r2SCAN meta-GGA run on antiperovskite Pr3InN in Pm-3m finished: bulk modulus = 78 GPa
r2SCAN+U run on Ba3Y2Cu2PtO10 in C2/m, #12 finished: bulk modulus = 117 GPa
r2SCAN meta-GGA run on Sc2FeSi2 in C2/m, #12 finished: bulk modulus = 110 GPa
r2SCAN meta-GGA run on Co5Ga in C2/m finished: bulk modulus = 189 GPa
DFT (PBEsol) run on Hf2CoIn in P4/mmm, #123 finished: bulk modulus = 125 GPa
r2SCAN meta-GGA run on Bi2MgTiO6 in R3, #146 finished: bulk modulus = 99 GPa
r2SCAN meta-GGA run on MgNiIr in Imma, #74 finished: bulk modulus = 176 GPa
r2SCAN meta-GGA run on Pd14AlSn in P4/mmm, #123 finished: bulk modulus = 180 GPa